Calculated properties

Within r2SCAN+rVV10, a bilayer of α-In2Se3 (fourfold side down) on α-In2Se3 (fourfold side up) midway between AcBbA BaAcB and AcBbA CbBaC stacking (bottom-up stacking notation, uppercase anions) (remark: not checked against measurements) is found to have an energy relative to AcBbA BaAcB stacking of 19.29 meV per unit cell and an interlayer spacing d (between the facing atomic planes) of 3.275 angstrom. Within r2SCAN+rVV10, the reaction In* + F* + H(Me2amd)(g) → In(Me2amd)* + HF(g) (Me2amd = N,N'-dimethylacetamidinate) at a top In atom (originally bonded to 6 F) on InF3(01-12) (1.17 nm² cell) (remark: not checked against measurements) is found to have a ΔE_uptake of the ligand of -0.74 eV. Ru-site Co in the Σ5 (310)/[001] symmetric tilt GB of RuAl with the CsCl structure (solute coverage 1.18 atoms/nm²) was studied in r2SCAN (remark: not checked against measurements; the functionals disagree on the sign), where its lowest segregation energy relative to the same kind of site in bulk RuAl (negative if bound) equals -0.14 eV. Within transition-state theory on optB88-vdW//r2SCAN+rVV10, the reaction Ru(tmm)(CO)3 → Ru(tmm)(CO)2* + CO* (Ru(tmm)(CO)3 = tricarbonyl(trimethylenemethane)ruthenium) at a full inhibitor layer of aniline (bound by aniline → C6H6N* + H*; 4.5 per nm²), less one molecule per cell, on clean C54-TiSi₂(001) (1.57 nm² surface unit cell, gas-phase pressure of 10 Pa) (remark: not checked against measurements; a spectator ligand has slipped on or left its metal; from a constrained structure, not a true saddle; other bonds change too; the inhibitors move aside, over an unknown barrier; the product can fall back, so it assumes a further step that takes 1 s; the slab has a lower form; the top may be a constrained point on the way into the layer; with estimated vibrations) is found to have a log10(r_net / s⁻¹) per site at 150 °C, competing reactions neglected of -21.1, a log10(r_net / s⁻¹) per site at 250 °C, competing reactions neglected of -20.0 and a log10(r_net / s⁻¹) per site at 350 °C, competing reactions neglected of -19.2. Within r2SCAN, an Ru atom dissolved interstitially in amorphous TiN (initially placed in the largest voids and relaxed, averaged over sites) (remark: a learned potential made the glass) is found to have a Ru Bader charge at the local minimum of -0.14 e, a Bader volume of Ru at rest of 16.3 Å^3, a magnetic moment of Ru at rest of 0.0 Bohr magnetons and a first-neighbour distance of the Ru atom at its local energy minimum of 2.03 angstrom. the gas-phase oxidative addition Ru(PhEt) + SiH2Cl2 → RuH(SiHCl2)(PhEt) (PhEt: ethylbenzene) was studied in ωB97M-V//ωB97X-D3(BJ) (ωB97X-V for some structures) (remark: this method missed its lab check on transition metals' reaction enthalpies), where its reaction enthalpy ΔHr (298 K) equals -249.5 kJ mol⁻¹, its molar Gibbs energy change on reaction at 100 °C and a pressure of 1 bar equals -176.3 kJ mol⁻¹, its molar Gibbs energy change on reaction at 200 °C and a pressure of 1 bar equals -156.1 kJ mol⁻¹, its molar Gibbs energy change on reaction at 300 °C and a pressure of 1 bar equals -136.1 kJ mol⁻¹ and its molar Gibbs energy change on reaction at 400 °C and a pressure of 1 bar equals -116.1 kJ mol⁻¹. HF attack on the [BF₂(OH)-OH]⁻ ion in water with cleavage of its B-O bond (3 more waters included explicitly, 1 mol dm⁻³ etchant, proceeds dissociatively) was studied in r2SCAN-D4/SMD//B3LYP-D4 (remark: this method missed its lab check; no saddle was found, so a constrained structure stands in for it), where its Gibbs energy of the first transition state relative to the separated reactants (B-O breaks, 25 °C) equals 46.7 kJ/mol and its Gibbs energy of the B–F bond-forming transition state (TS2) at 25 °C measured from the reactants at infinite separation equals 54.0 kJ mol⁻¹. the reaction HCOOH* + Cl* → HCOO* + HCl* on Mo(110) precovered with 5.3 Cl per nm² (1.12 nm² cell) was studied in r2SCAN+rVV10//rev-vdW-DF2 (remark: the same calculation in rev-vdW-DF2 missed its lab check on clean surfaces' barriers; an adsorbed state may be short-lived; the layer rearranges into a higher form than its reference, and a lower one may exist; only an estimate, as no saddle converged), where its reverse activation energy relative to the separately adsorbed products equals 0.27 eV.